DFT results

| Crystal | Space group | Case | Theory | Remark | Result |
|---|---|---|---|---|---|
| Ba1 I2 Na4 S2 | P4/mmm | - | PBE+D3 | doubtful: it includes the strain energy of another functional's geometry | formation enthalpy -1.4 eV per atom |
| ordered HgSe₀.₅Te₀.₅ | P3m1 | (11-20) slab, 9.1 Å thick film | PBE | - | valence band maximum below the vacuum level 5.3 eV |